DFT results

1. 8H-SiC (No. 186), Ag(i): the study of a defect in DD-RSH-CAM (with r2SCAN's lattice and size correction) donor level below the CBM (DD-RSH-CAM) 0.26 eV, EA − E_VBM of the defect (DD-RSH-CAM) 2.63 eV, distance of the deepest charge transition level from the closer band edge, calculated with DD-RSH-CAM 0.56 eV
2. antifluorite Mg2C, B(Mg): a hydrogen-like model (on r2SCAN's band mass) (remark: a hydrogen-like estimate) donor level below the CBM (DD-RSH-CAM) 0.02 eV, distance of the deepest charge transition level from the closer band edge, calculated with DD-RSH-CAM 0.02 eV